Computed values

Crystal & Symmetry & System & Theory & Remark & Result \\
\hline
bare Ru(0001) surface & - & inhibitor layer of pentanenitrile (bound by BuCN → C5H8N* + ½ H2), 1.57 nm² cell, 0.6 molecules per nm² & r2SCAN+rVV10 & - & average C-Ru distance in the surface bonds 2.20 Å; average N-Ru distance in the surface bonds 2.08 Å; mean Bader (QTAIM) charge of a molecule's largest adsorbed fragment -1.05 e; Δμ_z of the cell relative to the uninhibited surface, with z along the outward normal and positive meaning positive end outward 0.53 e Å \\
reaction MoH2(Cp)* → MoH(Cp)* + H* on Si-terminated hexagonal MoSi2(10-11) & - & - & RPBE//rev-vdW-DF2 & this method puts whole depositions too far uphill & ΔE_rxn (species adsorbed separately) -0.21 eV \\
Ti in place of one Ru atom 1.3 Å below the Al-terminated RuAl(100) surface & - & - & rev-vdW-DF2 & - & vertical offset of Ti above the highest atoms of the clean substrate -1.49 Å; off-center displacement of Ti 0.23 Å; nearest Ti–Ru separation 2.55 Å; nearest Ti–Al separation 2.67 Å; net Bader charge of Ti 0.99 e; maximal displacement magnitude among host atoms 0.27 Å \\
NCCN adsorbed on the Ir (111) facet & - & - & r2SCAN+rVV10//rev-vdW-DF2 & the same calculation in rev-vdW-DF2 missed its lab check & energy of formation from NH3(g), CH4(g) and H2(g) 5.77 eV \\
(0001) surface of GaN, hydrogen-terminated away from the reaction site & - & reaction SiH2(g) + NH2* → NH(SiH3)* (insertion in a surface bond) at a surface Ga atom, H on three top atoms in four, a neighbouring Ga bears H, 1.05 nm² cell & HSE06-D3(BJ)//r2SCAN+rVV10 & not checked against measurements; a higher saddle may lie on the way; the surface rearranged as it relaxed & E_a (relative to the adsorbed state) 3.47 eV; reverse barrier 2.72 eV \\
surface reaction SiCl3N(C(CH3)(NCH(CH3)2))(CH(CH3)2)(ads) → iPr-amd(ads) + SiCl3(ads) on the Co/Si termination of CoSi(100) & - & iPr-amd: N,N'-diisopropylacetamidinate & harmonic transition-state theory on r2SCAN+rVV10//rev-vdW-DF2 & the same calculation in rev-vdW-DF2 missed its lab check on barriers; only an estimate, as no saddle converged; the slab's lower magnetic state isn't used; further bonds break past the saddle & base-10 logarithm of the per-site reverse rate constant in s⁻¹ at 300 °C and unit coverages -12.8; log₁₀ of the surface reaction probability per collision from the gas phase at 300 °C -4.4 \\
LaNiSi & I4_1md & r2SCAN structure & LAK & - & ballistic conductance per unit area across the (001) plane 0.249 ×10¹⁵ S/m²; ballistic conductance per unit area across the (100) plane 0.383 ×10¹⁵ S/m²; ballistic conductance per unit area across the (110) plane 0.417 ×10¹⁵ S/m²; ballistic conductance per unit area across the (101) plane 0.381 ×10¹⁵ S/m²; ballistic conductance per unit area across the (111) plane 0.412 ×10¹⁵ S/m² \\
CH2COH* → CHCOH* + H* on Ni(111) & - & - & harmonic transition-state theory on rev-vdW-DF2 & this method missed its lab check on barriers; the saddle is mainly another motion than the bond's breaking & log10(k_f/s⁻¹) at 200 °C 10.8; log10(k_f/s⁻¹) at 300 °C 11.1; log10(k_f/s⁻¹) at 400 °C 11.4; base-10 logarithm of the per-site reverse rate constant in s⁻¹ at 300 °C and unit coverages 4.9 \\